First-principles data

Calculations on Mo migration by the interstitial mechanism in ZrSiO4 in I41/amd (path: the lowest for long-range travel along one line, charge +2) with r²SCAN (remark: the supercell may bias an open shell's anisotropy; not checked against measurements) yield a lowest eigenvalue of the saddle-point elastic dipole tensor relative to the orientation-averaged ground state (positive for lattice expansion) of -3.7 eV, an intermediate principal value of the saddle-point elastic dipole tensor relative to the orientation-averaged ground state (positive = expansive) of 3.2 eV and a largest eigenvalue of ΔPij = Pij(saddle) − ⟨Pij(ground state)⟩ averaged over orientations (positive for lattice expansion) of 9.5 eV. Calculations on a Ga atom (with a share of the trapped electrons; neighbours O at 1.86, 1.90 and 1.96 Å; nearest metal Ga at 2.62 Å; 1.41 Å from the defect) at an O vacancy (charge 0; the missing O was bonded to 1 In and 2 Ga; nearest metals Ga at 1.3 Å, Ga at 1.4 Å, In at 2.6 Å, Ga at 3.3 Å and In at 3.7 Å) in amorphous In-Ga oxide (In:Ga = 1:5) with HSE06 ΔSCF on r2SCAN geometries (remark: not checked against measurements; a learned potential made the glass) yield a Ga 2p XPS binding energy shift vs. the mean over Ga atoms in the defect-free film of -0.66 eV. With DD-RSH-CAM, we obtain for rhodium incorporated on the gallium sublattice in ordered Ga0.875Al0.125As in F-43m, No. 216 (ordered alloy, Wyckoff position 4a, coordinated by 4 As at an average distance of 2.46 Å) (remark: a charge may not be stable) an upper limit of the stable charge-state range of 2 e. Calculations on the reaction Ti(HCOO)3* + F* → Ti vacancy + TiF(HCOO)3(g) at a top Ti atom (originally bonded to 4 O and 2 F) on fluorinated anatase TiO2(101), with 10.3 F per nm² (1.16 nm² cell) with HSE06-D3(BJ)//r2SCAN+rVV10 (remark: not checked against measurements) yield a desorption energy of the etching product of 3.56 eV. Calculations on the reaction Sn* + 4 F* + 4 Ga(NMe2)3(g) → Sn vacancy + Sn(NMe2)4(g) + 4 GaF(NMe2)2(g) at a top Sn atom (originally bonded to 5 O and 1 F) on SnO2(110) (rutile, fluorinated, F coverage 9.3 nm⁻²) (periodic surface cell, 1.29 nm² in area) with ωB97M-V//r2SCAN+rVV10 (remark: r2SCAN+rVV10 missed its lab check on which materials etch; sensitive to the slab's thickness) yield an overall reaction energy per atom removed of 5.32 eV. With HSE06-D3(BJ)//r2SCAN+rVV10, we obtain for the etch step HCl(g) → Cl (on 2 La) + H (on 1 O), with the surface's La-O formed (HCl splitting its H-Cl bond, starting over La and O) on bare hexagonal La2O3(0001) (simulation box with 1.20 nm² in-plane area) a calculated initial thin-slab band gap including surface states of 5.38 eV, a slab valence band maximum (VBM) including surface states, relative to vacuum, before reaction of -6.45 eV, a lowest unoccupied level of the slab relative to the vacuum level before reaction of -1.07 eV and a calculated gap between the highest occupied and lowest unoccupied levels of the thin slab with adsorbed products, including surface states of 5.21 eV. Calculations on a Ga atom (with a share of the trapped electrons; neighbours O at 1.86, 1.88 and 1.89 Å; nearest metal Zn at 2.45 Å; 1.65 Å from the defect) at an O vacancy (charge 0; the missing O was bonded to 2 In, 1 Ga and 1 Zn; nearest metals Zn at 1.6 Å, Ga at 1.7 Å, In at 2.4 Å, In at 2.6 Å and In at 3.5 Å) in amorphous In-Ga-Zn-O (In:Ga:Zn = 2:3:1) with HSE06 on r2SCAN geometries (remark: such values missed their lab check; a learned potential made the glass; the sign means little, as η is near 1) yield a NQCC C_Q for Ga-71 of -6.6 MHz and an asymmetry parameter η of the electric field gradient tensor of 0.93. With r2SCAN ΔSCF, we obtain for an O atom (neighbours Zn at 2.02 Å (which has 3 O), Zn at 2.05 Å (4 O), Zn at 2.08 Å (4 O), Zn at 2.11 Å (4 O), Zn at 2.17 Å (4 O); 2.75 Å from the defect) at an O vacancy (charge 0; the missing O was bonded to 4 Zn; nearest metals Zn at 1.7 Å, Zn at 1.8 Å, Zn at 1.9 Å, Zn at 2.1 Å and Zn at 3.2 Å) in amorphous In-Zn oxide (In:Zn = 1:5) (remark: not checked against measurements; a learned potential made the glass; it may ionize in a larger cell) an O 1s XPS binding energy shift vs. the mean over O atoms in the defect-free film of 0.15 eV. With r2SCAN+rVV10, we obtain for the reaction O-InMe2* + OH → O-InMe(OH)* + Me (ligand's substitution by a radical; following O-H* + InMe3 → O-InMe2* + CH4; the grafted In is bonded to one O and one OH of the surface) on α-cristobalite SiO2(101) with 4.9 single silanols per nm² (1.63 nm² cell) a μ_after − μ_before for the surface in this step (per cell, outward component, without any gaseous product) of 0.12 e Å. Calculations on the ligand transfer F* + AlH(CH3)2 → H* + AlF(CH3)2, which hands H to a top In atom (originally bonded to 3 O and 3 F) on bixbyite-structure In2O3(111) fluorinated to 3.4 F per nm² (periodic surface cell, 1.78 nm² in area) with rev-vdW-DF2//r2SCAN+rVV10 (remark: r2SCAN+rVV10 missed its lab check on barriers; a higher saddle may lie on the way; a lower path may exist; the barrier may be largely the molecule's release from another site; the reagent may bind far more strongly at the surface's O) yield an Ea from the adsorbed state of 1.05 eV and an effective barrier including desorption, defined as the largest rise from any state to a later state of 1.70 eV. Calculations on substitutional N on an O site near the amorphous Al2O3/amorphous InGaZn4O7 interface (6.4 Å into the a-InGaZn4O7 from interface 1) with HSE06 (remark: one site in one model; a metastable level; the glass itself may hold the carrier; a nearby site is lower; a lower state of another sort isn't counted; includes a wider rearrangement of the stack; this method missed its lab check) yield an E(+5/+4) − EV, with EV of amorphous InGaZn4O7 of 1.62 eV. With RPBE//r2SCAN+rVV10, we obtain for the reaction Ga(SCH3)* + F* + CH3SH(g) → Ga(SCH3)2* + HF(g) at a top Ga atom (originally bonded to 5 F) on GaF3(01-12), fivefold site (periodic surface cell, 2.01 nm² in area) (remark: not checked against measurements; a state may be metastable) a ΔE_rxn for the ligand-uptake step of 0.42 eV. Calculations on Ga on Hf's site next to a vacancy of O in HfZrO4 in Pc (polar orthorhombic phase, Hf and Zr in alternate (001) planes, charge -3, on the O site with 2 Hf at 2.04 to 2.14 Å and 1 Zr at 2.17 Å, atom: Ga with 2 O at 1.99 to 2.05 Å, 1 Hf at 2.81 Å and 1 Zr at 2.90 Å, part of the defect) with PBEsol ΔSCF on r2SCAN geometries (remark: such values missed their lab check, which had only other elements) yield a Ga 2p BE shift referenced to the gallium-on-hafnium defect with charge -1 of -1.43 eV. Calculations on the P-4m2 phase of Si3Ge with antimony substituted for 1.56% of its germanium atoms (1.9×10²⁰ dopants per cm³) (ordered alloy, neutral dopants in a periodic supercell, undoped r2SCAN lattice parameters, without SOC) with LAK on r2SCAN geometries (remark: the same calculation in HSE06 missed its lab check; the sampled k-points may miss some valleys) yield an electron optical effective mass (undoped host, same electron concentration, jellium background) of 0.444 m_0 and an unscreened plasma frequency of the undoped host with the same number of electrons in a jellium background of 0.765 eV. Calculations on the etch step (*Ge)2GeBr2 → the surface without it + GeBr2(g) (GeBr2 leaving; once the site has reacted with 1 HBr) on Ge(100)-(2×1):H with one H per dimer atom (simulation box with 1.28 nm² in-plane area) with r2SCAN+rVV10 (remark: its k-points omit Γ, so the gap may be too wide) yield a slab valence band maximum (VBM) including surface states, relative to vacuum, before reaction of -5.22 eV, a lowest unoccupied level of the slab relative to the vacuum level before reaction of -3.74 eV, an E_HOMO of the reacted slab (E_vac = 0, any gas product removed) of -5.07 eV and a vacuum-referenced energy of the slab's lowest unoccupied state after reaction and desorption of any volatile product of -4.61 eV. Calculations on an O atom (bonded to 2 In and 2 Zn; 3.32 Å from the defect) at interstitial H (charge +1; as a hydroxyl; nearest metals In at 2.5 Å, Zn at 2.5 Å, Zn at 2.5 Å, Ga at 2.8 Å and Zn at 3.1 Å) in amorphous form of InGaZnO4 with r²SCAN (remark: not checked against measurements; a learned potential made the glass; without the cell's charged background, about 0.2 eV higher per unit of positive charge; with the core hole its sign may differ) yield an initial-state chemical shift of the O 1s binding energy from its mean in the defect-free film of 0.14 eV and a defect-induced initial-state shift in the O 1s binding energy of the same atom of 0.07 eV. With HSE06 on r2SCAN geometries (VASP), we obtain for C-site Al at the (111) ISF in carbon (C) in Fd-3m, No. 227 (charge 0, carrier retained (heavily doped case), bulk site taken as zero) (remark: not checked against measurements; the cell has little or no gap) a relative energy of the site with local hexagonal stacking at a distance of 0.3 Å from the middle of the fault of -0.680 eV and a relative energy of the site with local hexagonal stacking at a distance of 1.8 Å from the middle of the fault of -0.249 eV. With RPBE//rev-vdW-DF2, we obtain for SiH2I2* → SiH2I* + I* on Si-terminated C54-TiSi2(111) with 15.4 F/nm² preadsorbed (slab area 1.36 × 10⁻¹⁴ cm² per cell) (remark: the surface itself rearranges; the layer rearranges into a lower form than its reference; the layer has a lower arrangement that the search missed; counts from the reactant's rearranged layer; the top may be too high, as its layer is in a higher form than the reactant's; may include a further rebuilding of the surface; the reactant is unbound in this method, so this means little) a barrier height from the adsorbed reactant to the transition state of 2.99 eV. Calculations on yttrium incorporated on the aluminum sublattice neighboring an oxygen vacancy in sapphire (aluminium oxide) (charge +1, spin 1/2, about C1 symmetry, nucleus: Y with 9 O at 2.07 to 3.04 Å, part of the defect, 3.06 Å from the atom with the most spin) with DD-PBE0 on HSE06 geometries yield a spin-up minus spin-down electron count in the atom's Voronoi cell of 0.237 electrons. With harmonic transition-state theory on r2SCAN+rVV10//rev-vdW-DF2, we obtain for adsorbed CHCNH → adsorbed CHCN + adsorbed H on η2-CuAl(001) with Al/Cu termination, lattice axes labelled so that b < c < a (remark: the same calculation in rev-vdW-DF2 missed its lab check on barriers) a log10 of the rate constant of the forward reaction in s⁻¹ at 200 °C of 4.9, a log10 of the rate constant of the forward reaction in s⁻¹ at 300 °C of 6.3, a log10 of the rate constant of the forward reaction in s⁻¹ at 400 °C of 7.3 and a log10 of the reverse rate coefficient in s⁻¹ per surface site at 300 °C, for unit coverages of the reacting species of 3.1. With ωB97M-V//ωB97X-D3(BJ), we obtain for the reactant complex of the gas-phase oxidative addition Rh(MeCp) + CH4 → RhH(MeCp)(CH3) (triplet state) (remark: not checked against measurements) an enthalpy relative to the separated reactants at 298 K of -38.3 kJ/mol. With LAK with a full core hole on r2SCAN geometries, we obtain for the O atom (of those within 4 Å) whose 1s level changes most at an O vacancy (charge +2) in amorphous ternary oxide containing gallium and zinc in a mole ratio of 1 to 1 (remark: such values missed their lab check; a learned potential made the glass; most sites include a lasting rearrangement of the glass) an O K-edge XAS centroid shift std. dev. (1σ, 36 sites) of 0.26 eV, a mean O K-edge XAS centroid shift for the 12 sites bonded to 2 Ga and 1 Zn, relative to the same atom in the defect-free structure of 0.02 eV, a mean O K-edge XAS centroid shift for the 3 sites bonded to 2 Ga and 2 Zn, relative to the same atom in the defect-free structure of -0.17 eV, an averaged shift in the mean absorption energy of the O K edge relative to the same atom without the defect, 5 sites bonded to 3 Ga of -0.22 eV, a mean O K-edge XAS centroid shift for the 5 sites bonded to 3 Ga and 1 Zn, relative to the same atom in the defect-free structure of -0.13 eV and a mean O K-edge XAS centroid shift for the 7 sites bonded to 1 Ga and 2 Zn, relative to the same atom in the defect-free structure of 0.01 eV. Calculations on cleavage fracture on a (111) plane decorated with Se_Si substitutional defects in cobalt disilicide (CoSi2) in Fm-3m, No. 225 (fluorite lattice, Se sheet at 2.05 per nm² = 1 per 4 2D primitive cells, neutral cell, interplanar spacing at the cut 1.53 Å, Si termination on both cleaved faces) with r²SCAN yield a rigid decohesion energy at an opening of 0.25 Å of 0.350 J/m2, a rigid decohesion energy at an opening of 0.45 Å of 0.839 J/m2, a rigid decohesion energy at an opening of 0.65 Å of 1.330 J/m2, a rigid decohesion energy at an opening of 0.9 Å of 1.846 J/m2, a rigid decohesion energy at an opening of 1.4 Å of 2.409 J/m2 and a rigid decohesion energy at an opening of 2.2 Å of 2.627 J/m2. Calculations on Cp ligand loss from Al(N(CH3)2)2(Cp)* to give Al(N(CH3)2)2* and adsorbed Cp on the Al/Ir-terminated (110) surface of IrAl with optB88-vdW//rev-vdW-DF2 (remark: the same calculation in rev-vdW-DF2 missed its lab check; an adsorbate's ring lies on the surface, and has nearly left its metal; the barrier may be too low, as DFT didn't follow the whole path) yield a barrier height from the adsorbed reactant to the transition state of 0.44 eV.